Computed values

Calculations on the Hf$_{2}$Zn (1 0 7) surface (I4/mmm) with r2SCAN yield a surface energy of 2.0 J/m2.
Calculations on the (100) surface of Sc4FeAl3 (Im-3m) with r2SCAN yield a surface energy of 1.6 J/m2.
With r2SCAN, we obtain for the Cu$_{4}$S$_{3}$Tl (0 0 1) surface (P4/mmm) a surface energy of 0.2 J/m2.
With r2SCAN, we obtain for the MgTe$_{3}$Zn$_{2}$ (3 3 -1) surface (Cc) a surface energy of 0.3 J/m2.
With r2SCAN, we obtain for the zirconium nitride fluoride (0001) surface (R-3m) a surface energy of 0.0 J/m2.
With r2SCAN, we obtain for the C$_{4}$CoSc$_{3}$ (1 0 0) surface (Immm) a surface energy of 2.3 J/m2.
Calculations on the Li$_{6}$O$_{7}$Sn$_{2}$ (1 1 1) surface (P-1) with r2SCAN yield a surface energy of 0.9 J/m2.
Calculations on the barium stannate (0001) surface (R-3) with r2SCAN yield a surface energy of 0.5 J/m2.
Calculations on the Ga$_{2}$N$_{3}$Zr$_{5}$ (10-11) surface (R-3m) with r2SCAN yield a surface energy of 1.8 J/m2.
Calculations on the Br$_{2}$InRb (0001) surface (R-3m) with r²SCAN+rVV10 (remark: perhaps lowered by a distortion) yield a surface energy of 0.1 J/m2.
With r²SCAN+rVV10, we obtain for the (20-3) surface of CF4 (C2/c) a surface energy of 0.1 J/m2.
Calculations on the O$_{6}$SnTi$_{2}$ (0 1 0) surface (C2/m) with r2SCAN yield a surface energy of 0.9 J/m2.
With r2SCAN, we obtain for the calcium nickel nitride (1 0 2) surface (P4$_{2}$/mmc) (spin polarization neglected) a surface energy of 1.5 J/m2.
With r²SCAN+rVV10, we obtain for the C$_{4}$N$_{4}$S$_{3}$ (0 3 1) surface (P2$_{1}$/m) a surface energy of 0.2 J/m2.
With r2SCAN, we obtain for the GaLiSe$_{4}$Zn$_{2}$ (1 1 0) surface (I-42m) a surface energy of 0.4 J/m2.
Calculations on the Ba$_{2}$C$_{3}$MgO$_{9}$ (0001) surface (P31c) with r2SCAN (remark: may be polar) yield a surface energy of 1.9 J/m2.
With r2SCAN, we obtain for the B$_{3}$FeMn (1 5 1) surface (Cmcm) a surface energy of 2.1 J/m2.
With r2SCAN, we obtain for the (11-20) surface of corundum-type Ti2O3 (R-3c) a surface energy of 1.4 J/m2.
Calculations on the (110) surface of CdZnTe2 (I-42d) with r²SCAN+rVV10 yield a surface energy of 0.4 J/m2.
Calculations on the PmS$_{3}$Tl$_{3}$ (1 0 1) surface (P2$_{1}$/m) with r²SCAN+rVV10 yield a surface energy of 0.2 J/m2.
Calculations on the defect chalcopyrite cadmium indium telluride (1 1 0) surface with r²SCAN+rVV10 yield a surface energy of 0.5 J/m2.
With r²SCAN+rVV10, we obtain for the (102) surface of AsCl3 (P212121) a surface energy of 0.1 J/m2.
Calculations on the ordered Mg$_{0.5}$Cd$_{0.5}$Te (1 1 2) surface (P-4m2) with r2SCAN yield a surface energy of 0.3 J/m2.
With r2SCAN, we obtain for the MnPd$_{15}$Sn$_{4}$ (1 0 0) surface (P4/mmm) a surface energy of 1.6 J/m2.
With r2SCAN, we obtain for the BaO$_{6}$W$_{2}$ (1 1 -1) surface (C2/m) a surface energy of 0.5 J/m2.
Calculations on the BaIn$_{3}$Ir$_{2}$ (10-10) surface (P6/mmm) with r²SCAN+rVV10 (remark: perhaps lowered by a distortion) yield a surface energy of 0.9 J/m2.
Calculations on the (221) surface of Ta2CrB2 (P4/mbm) (no spin) with r2SCAN yield a surface energy of 3.9 J/m2.
Calculations on the Br$_{8}$K$_{6}$Sr (1 0 0) surface (Fm-3m) with r2SCAN yield a surface energy of 0.1 J/m2.
With r2SCAN, we obtain for the AgY$_{3}$ (0 3 1) surface (Pnma) a surface energy of 1.1 J/m2.
With r2SCAN, we obtain for the AlCo$_{2}$Y$_{2}$ (0 0 1) surface (Immm) a surface energy of 1.1 J/m2.
Calculations on the ordered Ba$_{0.5}$Sr$_{0.5}$S (1 1 0) surface (P4/mmm) with r2SCAN yield a surface energy of 0.4 J/m2.
With r2SCAN, we obtain for the (001) surface of Ca5Ni3 (I4/mcm) (another cut, no spin) a surface energy of 0.6 J/m2.